{"compound": "beta1-NiZn", "method": "PBEsol + Boltzmann transport", "remark": "the same calculation in r2SCAN missed its lab check", "phonon-limited resistivity at 373 K (along a) [μΩ cm]": 6.17, "phonon-limited resistivity at 373 K (along c) [μΩ cm]": 3.04, "phonon-limited resistivity at 373 K (averaged over directions) [μΩ cm]": 4.59}